DFT results

Compound & Space group & Method & Remark & net magnetic moment μ [μ_B/atom] \\
\hline
Ba$_5$Sr$_2$O$_5$(O$_2$)$_2$ & I4/mmm, no. 139 & DFT-r2SCAN & - & 0.00 \\
Mg$_2$SnIrSbO$_8$ & C2, no. 5 & DFT-HSE06 & - & 0.00 \\
Li$_2$Sr$_2$GaAlN$_4$ & P$\bar{1}$, no. 2 & DFT-r2SCAN & - & 0.00 \\
Ti3InGaB4 & Pmn21 & DFT-PBEsol & - & 0.00 \\
Cs$_2$Ni$_5$Al$_2$O$_6$(AsO$_4$)$_2$ & P$\bar{1}$, no. 2 & r2SCAN+U+rVV10 & the magnetic order is undecided & 0.24 \\
tetragonal Tm$_2$Ge$_2$O$_7$ & - & DFT-HSE06 & 4f moments left out & 0.00 \\
Ti10Si3B17 & Imma & DFT-r2SCAN & - & 0.00 \\
gamma-WO$_3$ & - & r2SCAN+U & - & 0.00 \\